Calculated properties

SiGe (space group F-43m) doped with 3.7×10²⁰ cm⁻³ Be occupying 1.56% of the Si sublattice, periodically doped ordered alloy, neutral impurities, r2SCAN cell parameters from before doping, excluding SOC
functional: TASK on r²SCAN geometries
remark: not checked against measurements
doping-induced valence band edge shift (aligned at the host cores): 0.126 eV
unfolded weight at the valence band edge Ev: 93 %
Be character at the top of the valence band: 2.0 %
host-core-aligned shift of the conduction band minimum (CBM) with doping: 0.050 eV
CBM spectral weight: 99 %
Be contribution to the conduction band minimum: 0.2 %

orthorhombic Pmc2₁ MgZnO2 with Zr at 1.3×10²¹ cm⁻³ on 6.25% of Mg sites, periodically doped ordered alloy, neutral impurities, r2SCAN cell parameters from before doping, excluding SOC
functional: HSE06 on r²SCAN geometries
remark: not checked against measurements
doping-induced valence band edge shift (aligned at the host cores): -0.089 eV
unfolded weight at the valence band edge Ev: 90 %
Zr character at the top of the valence band: 0.2 %
host-core-aligned shift of the conduction band minimum (CBM) with doping: -0.368 eV
CBM spectral weight: 98 %
Zr contribution to the conduction band minimum: 1.7 %

heavily Te-doped diamond (Fd-3m, doping concentration 1.4 × 10²¹ cm⁻³, 0.781% of C lattice sites), periodically repeated neutral impurity with 3m point symmetry, at the pure host's r2SCAN lattice constants, SOC not included
functional: HSE06 on r²SCAN geometries
remark: not checked against measurements; another form is close in energy, and other methods may prefer it
doping-induced valence band edge shift (aligned at the host cores): 0.054 eV
unfolded weight at the valence band edge Ev: 93 %
Te character at the top of the valence band: 3.9 %
host-core-aligned shift of the conduction band minimum (CBM) with doping: -0.048 eV
CBM spectral weight: 78 %
Te contribution to the conduction band minimum: 9.9 %

zinc-blende SiC (3C, F-43m) containing 7.6×10²⁰ V atoms/cm³ in place of 1.56% of the Si atoms, periodically repeated neutral impurity with -42m point symmetry, at the pure host's r2SCAN lattice constants, SOC not included
functional: TASK on r²SCAN geometries
remark: not checked against measurements; another form is close in energy, and other methods may prefer it
doping-induced valence band edge shift (aligned at the host cores): -0.050 eV
unfolded weight at the valence band edge Ev: 96 %
V character at the top of the valence band: 1.0 %
exchange splitting of the valence band maximum (minority minus majority spin): 0.005 eV
host-core-aligned shift of the conduction band minimum (CBM) with doping: -0.005 eV
CBM spectral weight: 93 %

CdTe (space group F-43m) doped with 9.0×10²⁰ cm⁻³ Sb occupying 6.25% of the Te sublattice, periodically arranged neutral impurities, cell dimensions from r2SCAN+rVV10 for the undoped crystal, no spin-orbit interaction
functional: HSE06 on r²SCAN geometries
remark: not checked against measurements
doping-induced valence band edge shift (aligned at the host cores): 0.237 eV
unfolded weight at the valence band edge Ev: 85 %
Sb character at the top of the valence band: 18 %
host-core-aligned shift of the conduction band minimum (CBM) with doping: 0.097 eV
CBM spectral weight: 99 %
Sb contribution to the conduction band minimum: 3.3 %

anatase TiO2 (I41/amd) with Ce on 1.56% of the Ti sites (4.6×10²⁰ cm⁻³), periodic array of neutral dopants, at the undoped r2SCAN lattice, no spin-orbit coupling
functional: LAK on r²SCAN geometries
remark: not checked against measurements
doping-induced valence band edge shift (aligned at the host cores): -0.007 eV
unfolded weight at the valence band edge Ev: 97 %
Ce character at the top of the valence band: 0.7 %
host-core-aligned shift of the conduction band minimum (CBM) with doping: 0.017 eV
CBM spectral weight: 97 %
Ce contribution to the conduction band minimum: 0.1 %

InAlP2:Cd (P-4m2, 12.5% of Al sites, [Cd] = 1.4×10²¹ cm⁻³), periodically doped ordered alloy, neutral impurities, r2SCAN cell parameters from before doping, excluding SOC
functional: r2SCAN meta-GGA
remark: not checked against measurements
doping-induced valence band edge shift (aligned at the host cores): 0.116 eV
unfolded weight at the valence band edge Ev: 91 %
Cd character at the top of the valence band: 3.2 %
host-core-aligned shift of the conduction band minimum (CBM) with doping: 0.107 eV
CBM spectral weight: 96 %
Cd contribution to the conduction band minimum: 2.1 %

3C-SiC (F-43m) with Pb on 6.25% of the Si sites (3.0×10²¹ cm⁻³), periodic array of neutral dopants, at the undoped r2SCAN lattice, no spin-orbit coupling
functional: LAK on r²SCAN geometries
remark: not checked against measurements
doping-induced valence band edge shift (aligned at the host cores): 0.085 eV
unfolded weight at the valence band edge Ev: 79 %
Pb character at the top of the valence band: 7.2 %
host-core-aligned shift of the conduction band minimum (CBM) with doping: 0.097 eV
CBM spectral weight: 92 %
Pb contribution to the conduction band minimum: 6.1 %

InGaZnO4 (R3m) with Sb on 11.1% of the Zn sites (1.4×10²¹ cm⁻³), crystal with Ga and Zn in separate layers, periodic array of neutral dopants, at the undoped r2SCAN lattice, site symmetry m, no spin-orbit coupling
functional: TASK on r²SCAN geometries
remark: not checked against measurements; another form is close in energy, and other methods may prefer it
doping-induced valence band edge shift (aligned at the host cores): -0.165 eV
unfolded weight at the valence band edge Ev: 78 %
Sb character at the top of the valence band: 0.3 %
host-core-aligned shift of the conduction band minimum (CBM) with doping: 0.349 eV
CBM spectral weight: 70 %
Sb contribution to the conduction band minimum: 8.6 %

α-Ga2O3 (R-3c) doped with In on 6.25% of the Ga sites (2.6×10²¹ cm⁻³), neutral dopants in a periodic supercell, undoped r2SCAN lattice parameters, without SOC
functional: r2SCAN meta-GGA
remark: not checked against measurements
doping-induced valence band edge shift (aligned at the host cores): -0.009 eV
unfolded weight at the valence band edge Ev: 97 %
In character at the top of the valence band: 2.2 %
host-core-aligned shift of the conduction band minimum (CBM) with doping: 0.013 eV
CBM spectral weight: 99 %
In contribution to the conduction band minimum: 5.8 %

InAs (space group F-43m) doped with 5.6×10²⁰ cm⁻³ Ga occupying 3.12% of the In sublattice, periodically arranged neutral impurities, cell dimensions from r2SCAN+rVV10 for the undoped crystal, no spin-orbit interaction
functional: HSE06 on r²SCAN geometries
remark: not checked against measurements
doping-induced valence band edge shift (aligned at the host cores): -0.006 eV
unfolded weight at the valence band edge Ev: 99 %
Ga character at the top of the valence band: 0.5 %
host-core-aligned shift of the conduction band minimum (CBM) with doping: -0.031 eV
CBM spectral weight: 99 %
Ga contribution to the conduction band minimum: 2.0 %

InSb (space group F-43m) doped with 4.5×10²⁰ cm⁻³ P occupying 3.12% of the Sb sublattice, periodically arranged neutral impurities, cell dimensions from r2SCAN+rVV10 for the undoped crystal, no spin-orbit interaction
functional: LAK on r²SCAN geometries
remark: not checked against measurements
doping-induced valence band edge shift (aligned at the host cores): -0.024 eV
unfolded weight at the valence band edge Ev: 98 %
P character at the top of the valence band: 1.1 %
host-core-aligned shift of the conduction band minimum (CBM) with doping: -0.089 eV
CBM spectral weight: 95 %
P contribution to the conduction band minimum: 2.1 %

manganese-doped 4H-SiC (P6_3mc) containing 3.0×10²¹ cm⁻³ of substitutional Mn_Si (6.25% of that sublattice), r2SCAN cell dimensions of the dopant-free crystal, periodic neutral dopants, k site 4-fold coordinated by C, local point group 3m, spin-orbit effects excluded
functional: HSE06 on r²SCAN geometries
remark: not checked against measurements; another form is close in energy, and other methods may prefer it
doping-induced valence band edge shift (aligned at the host cores): -0.186 eV
unfolded weight at the valence band edge Ev: 75 %
Mn character at the top of the valence band: 1.5 %
exchange splitting of the valence band maximum (minority minus majority spin): 0.023 eV

orthorhombic Pmc2₁ MgZnO2 with Ge at 2.6×10²¹ cm⁻³ on 12.5% of Zn sites, ordered alloy, charge-neutral dopants repeated periodically, cell at the pristine-host r2SCAN lattice, dopant site symmetry m (Cs), spin-orbit omitted
functional: HSE06 on r²SCAN geometries
remark: not checked against measurements; the host is distorted throughout the cell; another form is close in energy, and other methods may prefer it
doping-induced valence band edge shift (aligned at the host cores): -0.056 eV
unfolded weight at the valence band edge Ev: 70 %
Ge character at the top of the valence band: 0.1 %

MgZnO2 (Pmc21) with Sn on 6.25% of the Zn sites (1.3×10²¹ cm⁻³), ordered alloy, periodic array of neutral dopants, at the undoped r2SCAN lattice, no spin-orbit coupling
functional: HSE06 on r²SCAN geometries
remark: not checked against measurements
doping-induced valence band edge shift (aligned at the host cores): -0.026 eV
unfolded weight at the valence band edge Ev: 87 %
Sn character at the top of the valence band: 0.0 %

GaAs (space group F-43m) doped with 6.9×10²⁰ cm⁻³ B occupying 3.12% of the Ga sublattice, neutral dopants in a periodic supercell, undoped r2SCAN lattice parameters, without SOC
functional: LAK on r²SCAN geometries
remark: not checked against measurements
doping-induced valence band edge shift (aligned at the host cores): 0.001 eV
unfolded weight at the valence band edge Ev: 98 %
B character at the top of the valence band: 0.4 %
host-core-aligned shift of the conduction band minimum (CBM) with doping: -0.146 eV
CBM spectral weight: 77 %
B contribution to the conduction band minimum: 4.5 %

Pb-doped InGaZnO4 (R3m, 11.1% of Zn sites substituted, 1.4×10²¹ cm⁻³), ordered uncharged dopants in a crystal with separate gallium and zinc layers, r2SCAN-optimized lattice of the undoped material, spin-orbit effects ignored
functional: r2SCAN meta-GGA
remark: not checked against measurements
doping-induced valence band edge shift (aligned at the host cores): -0.087 eV
unfolded weight at the valence band edge Ev: 88 %
Pb character at the top of the valence band: 0.3 %

γ-InSe (R3m) with As on 6.25% of the Se sites (1.1×10²¹ cm⁻³), bulk layered crystal, periodic array of neutral dopants, site beside 3 In (in its layer's lower half, along z), at the undoped r2SCAN+rVV10 lattice, site symmetry 3m, no spin-orbit coupling
functional: HSE06 on r²SCAN+rVV10 geometries
remark: not checked against measurements; another form is close in energy, and other methods may prefer it
doping-induced valence band edge shift (aligned at the host cores): 0.327 eV
unfolded weight at the valence band edge Ev: 91 %
As character at the top of the valence band: 9.1 %
host-core-aligned shift of the conduction band minimum (CBM) with doping: 0.094 eV
CBM spectral weight: 96 %
As contribution to the conduction band minimum: 1.7 %

2H polytype of MoS2 (P63/mmc) with chlorine replacing 6.25% of the sulfur (2.3×10²¹ dopant atoms per cm³), bulk layered, fixed cell of the undoped crystal (r2SCAN+rVV10), periodic neutral dopants, 3m site, SOC excluded
functional: r²SCAN on r²SCAN+rVV10 geometries
remark: not checked against measurements; another form is close in energy, and other methods may prefer it; its carriers are neither clearly free nor bound
doping-induced valence band edge shift (aligned at the host cores): -0.057 eV
unfolded weight at the valence band edge Ev: 97 %
Cl character at the top of the valence band: 0.5 %
exchange splitting of the valence band maximum (minority minus majority spin): 0.046 eV
host-core-aligned shift of the conduction band minimum (CBM) with doping: -0.144 eV
CBM spectral weight: 87 %

GaSb (space group F-43m) doped with 5.5×10²⁰ cm⁻³ Pb occupying 3.12% of the Ga sublattice, periodically arranged neutral impurities, cell dimensions from r2SCAN+rVV10 for the undoped crystal, no spin-orbit interaction
functional: LAK on r²SCAN geometries
remark: not checked against measurements; its carriers are neither clearly free nor bound
doping-induced valence band edge shift (aligned at the host cores): -0.006 eV
unfolded weight at the valence band edge Ev: 99 %
Pb character at the top of the valence band: 1.1 %
exchange splitting of the valence band maximum (minority minus majority spin): 0.007 eV
host-core-aligned shift of the conduction band minimum (CBM) with doping: -0.069 eV
CBM spectral weight: 98 %

InP (space group F-43m) doped with 6.1×10²⁰ cm⁻³ Hg occupying 3.12% of the In sublattice, periodically arranged neutral impurities, cell dimensions from r2SCAN+rVV10 for the undoped crystal, no spin-orbit interaction
functional: TASK on r²SCAN geometries
remark: not checked against measurements
doping-induced valence band edge shift (aligned at the host cores): 0.128 eV
unfolded weight at the valence band edge Ev: 93 %
Hg character at the top of the valence band: 4.2 %
host-core-aligned shift of the conduction band minimum (CBM) with doping: 0.032 eV
CBM spectral weight: 100 %
Hg contribution to the conduction band minimum: 1.3 %

GaAlAs2:C (P-4m2, 6.25% of As sites, [C] = 1.4×10²¹ cm⁻³), periodically doped ordered alloy, neutral impurities, r2SCAN cell parameters from before doping, excluding SOC
functional: HSE06 on r²SCAN geometries
remark: not checked against measurements
doping-induced valence band edge shift (aligned at the host cores): 0.119 eV
unfolded weight at the valence band edge Ev: 96 %
C character at the top of the valence band: 3.2 %
host-core-aligned shift of the conduction band minimum (CBM) with doping: 0.025 eV
CBM spectral weight: 96 %
C contribution to the conduction band minimum: 1.9 %

AlP:Sn (F-43m, [Sn] = 1.5×10²¹ cm⁻³, 6.25% of the Al sublattice), neutral dopants in a periodic supercell, undoped r2SCAN lattice parameters, without SOC
functional: r2SCAN meta-GGA
remark: not checked against measurements
doping-induced valence band edge shift (aligned at the host cores): -0.074 eV
unfolded weight at the valence band edge Ev: 98 %
Sn character at the top of the valence band: 1.6 %
host-core-aligned shift of the conduction band minimum (CBM) with doping: -0.098 eV
CBM spectral weight: 99 %
Sn contribution to the conduction band minimum: 8.3 %

BAs (space group F-43m) doped with 5.7×10²⁰ cm⁻³ Sn occupying 1.56% of the B sublattice, neutral dopants in a periodic supercell, undoped r2SCAN lattice parameters, without SOC
functional: HSE06 on r²SCAN geometries
remark: not checked against measurements
doping-induced valence band edge shift (aligned at the host cores): -0.002 eV
unfolded weight at the valence band edge Ev: 98 %
Sn character at the top of the valence band: 1.6 %
host-core-aligned shift of the conduction band minimum (CBM) with doping: -0.078 eV
CBM spectral weight: 98 %
Sn contribution to the conduction band minimum: 3.2 %

ZnO in the P63mc structure containing 5.9×10²⁰ niobium impurities per cubic centimeter on 1.39% of the zinc lattice positions, periodic charge-neutral dopants, lattice of the undoped crystal from r2SCAN, site point group m, no spin-orbit coupling
functional: TASK on r²SCAN geometries
remark: not checked against measurements; another form is close in energy, and other methods may prefer it
doping-induced valence band edge shift (aligned at the host cores): -0.015 eV
unfolded weight at the valence band edge Ev: 93 %
Nb character at the top of the valence band: 0.0 %
exchange splitting of the valence band maximum (minority minus majority spin): 0.001 eV
host-core-aligned shift of the conduction band minimum (CBM) with doping: -0.048 eV
CBM spectral weight: 98 %

fluorine-doped cubic SrTiO3 (space group Pm-3m), 4.17% O-site substitution, 2.1×10²¹ cm⁻³, neutral dopants in a periodic supercell, undoped r2SCAN lattice parameters, without SOC
functional: TASK on r²SCAN geometries
remark: not checked against measurements; forms that distort the whole host were lower
doping-induced valence band edge shift (aligned at the host cores): -0.107 eV
unfolded weight at the valence band edge Ev: 87 %
F character at the top of the valence band: 0.3 %
host-core-aligned shift of the conduction band minimum (CBM) with doping: 0.150 eV
CBM spectral weight: 97 %
F contribution to the conduction band minimum: 0.0 %

GaSb (space group F-43m) doped with 2.7×10²⁰ cm⁻³ Si occupying 1.56% of the Sb sublattice, periodically arranged neutral impurities, cell dimensions from r2SCAN+rVV10 for the undoped crystal, no spin-orbit interaction
functional: LAK on r²SCAN geometries
remark: not checked against measurements
doping-induced valence band edge shift (aligned at the host cores): 0.026 eV
unfolded weight at the valence band edge Ev: 100 %
Si character at the top of the valence band: 0.8 %
host-core-aligned shift of the conduction band minimum (CBM) with doping: 0.021 eV
CBM spectral weight: 99 %
Si contribution to the conduction band minimum: 0.5 %

Si3Ge (P-4m2) with Ti on 6.25% of the Ge sites (7.5×10²⁰ cm⁻³), ordered alloy, periodic array of neutral dopants, at the undoped r2SCAN lattice, no spin-orbit coupling
functional: HSE06 on r²SCAN geometries
remark: not checked against measurements
doping-induced valence band edge shift (aligned at the host cores): -0.128 eV
unfolded weight at the valence band edge Ev: 90 %
Ti character at the top of the valence band: 11 %
host-core-aligned shift of the conduction band minimum (CBM) with doping: -0.079 eV
CBM spectral weight: 56 %
Ti contribution to the conduction band minimum: 34 %

3C-SiC (F-43m) with Mg on 3.12% of the C sites (1.5×10²¹ cm⁻³), periodic array of neutral dopants, at the undoped r2SCAN lattice, site symmetry 3m, no spin-orbit coupling
functional: TASK on r²SCAN geometries
remark: not checked against measurements; another form is close in energy, and other methods may prefer it
doping-induced valence band edge shift (aligned at the host cores): -0.189 eV
unfolded weight at the valence band edge Ev: 78 %
Mg character at the top of the valence band: 0.3 %
host-core-aligned shift of the conduction band minimum (CBM) with doping: 0.016 eV
CBM spectral weight: 80 %
Mg contribution to the conduction band minimum: 3.0 %

Zn2SnO4 (P4122) with Ga on 3.12% of the Zn sites (7.7×10²⁰ cm⁻³), periodic array of neutral dopants, site beside 6 O, at the undoped r2SCAN lattice, site symmetry 2, no spin-orbit coupling
functional: TASK on r²SCAN geometries
remark: not checked against measurements; another form is close in energy, and other methods may prefer it
doping-induced valence band edge shift (aligned at the host cores): -0.023 eV
unfolded weight at the valence band edge Ev: 92 %
Ga character at the top of the valence band: 0.0 %
host-core-aligned shift of the conduction band minimum (CBM) with doping: -0.093 eV
CBM spectral weight: 99 %
Ga contribution to the conduction band minimum: 1.4 %

SiGe (space group F-43m) doped with 7.3×10²⁰ cm⁻³ Be occupying 3.12% of the Ge sublattice, periodically doped ordered alloy, neutral impurities, r2SCAN cell parameters from before doping, excluding SOC
functional: LAK on r²SCAN geometries
remark: not checked against measurements
doping-induced valence band edge shift (aligned at the host cores): 0.186 eV
unfolded weight at the valence band edge Ev: 95 %
Be character at the top of the valence band: 3.5 %
host-core-aligned shift of the conduction band minimum (CBM) with doping: 0.094 eV
CBM spectral weight: 99 %
Be contribution to the conduction band minimum: 0.2 %

rutile GeO2 (P42/mnm) with F on 2.08% of the O sites (1.5×10²¹ cm⁻³), periodic array of neutral dopants, at the undoped r2SCAN lattice, no spin-orbit coupling
functional: HSE06 on r²SCAN geometries
remark: not checked against measurements
doping-induced valence band edge shift (aligned at the host cores): -0.063 eV
unfolded weight at the valence band edge Ev: 98 %
F character at the top of the valence band: 0.2 %
host-core-aligned shift of the conduction band minimum (CBM) with doping: -0.260 eV
CBM spectral weight: 99 %
F contribution to the conduction band minimum: 0.5 %